r2SCAN+rVV10 gives single Mo atom on unsupported graphene with a six-carbon hole (one ring) functionalized with F, one per rim atom on all 6 rim atoms (remark: not checked against measurements; a trap on the path costs more to leave; the highest hop lies on one face, not in the crossing) a barrier to pass through the sheet from where it lands of 0.96 eV.
PBEsol ΔSCF on HSE06 geometries gives the mean line of the regular Si atoms inside the amorphous SiO2 in a stack of orthorhombic HfO$_{2}$(100)/amorphous SiO$_{2}$ stack (remark: one small model of the interface) a core-level Si 2p binding energy (from the valence band maximum of orthorhombic HfO2, calibrated to one measured line) of 100.92 eV.
r2SCAN+rVV10 predicts that the reaction SnCl2(g) → SnCl2* (addition to dangling bonds; the Sn atom bridges the two sites) at the two atoms of one dimer (bare Ge and bare Ge) on otherwise H-passivated Si(001)-(2 × 1) surface (calculated in a cell of 2.36 square nanometers) has a zero-point correction to the reaction energy (from the separated reactants to the product) of 0.04 eV.
harmonic transition-state theory on RPBE//rev-vdW-DF2 gives the elementary step AlBr$_{2}$Cl* + * → AlBrCl* + Br* on Al$_{3}$Ta(110) with Al termination a log10 of the forward rate constant in s⁻¹ (200 °C) of 9.2, a log10 of the forward rate constant in s⁻¹ (300 °C) of 9.9, a log10 of the forward rate constant in s⁻¹ (400 °C) of 10.3, a log10 of the backward rate constant in s⁻¹ (300 °C, per site at unit coverages) of 11.4 and a log10 of the reaction probability per collision from the gas (300 °C) of 0.0.
transition-state theory on rev-vdW-DF2//r2SCAN+rVV10 predicts that bis(ethylcyclopentadienyl)ruthenium adsorbed on a full inhibitor layer of iodoethane (bound by EtI → C2H5* + I*; 2.7 per nm²) on bare Cu(111) (1.48 nm² cell, gas at 10 Pa) (remark: not checked against measurements; with estimated vibrations) has a log10 of the equilibrium fractional coverage by the intact molecule, ignoring reactions (250 °C) of -9.0.
r2SCAN+rVV10 predicts that a free-standing Hf$_{0.5}$Zr$_{0.5}$O$_{2}$ slab (parent phase: antipolar orthorhombic Pbca, orientation: (100), cation layers: 6) (uncapped, strained -3% along both in-plane axes, Hf and Zr each occupying every other cation plane, face indexed on a 10.0 × 5.2 × 5.1 Å lattice) (remark: this method missed its lab check; it may have no barrier to the lower form; only metastable) has a change from the bulk in the spacing between cation layers 1 and 2 (counted from the surface, mean of both faces) of 11.1 %, a change from the bulk in the spacing between cation layers 2 and 3 (counted from the surface, mean of both faces) of 0.1 % and a change from the bulk in the spacing between cation layers 3 and 4 (counted from the surface, mean of both faces) of 0.2 %.
rev-vdW-DF2 gives the reaction SiHCl* → SiCl* + H* on Si-terminated C54-TiSi2(111) (remark: not checked against measurements) a reaction energy (each species adsorbed separately) of 0.04 eV.
LAK on r2SCAN geometries gives P-substituted SiGe (F-43m, 3.12% P occupancy on the Si site, 7.3×10²⁰ cm⁻³) (atomically ordered alloy, neutral dopants on a regular lattice, r2SCAN cell of the dopant-free crystal, SOC off) (remark: not checked against measurements) a number of free electrons per dopant of 1.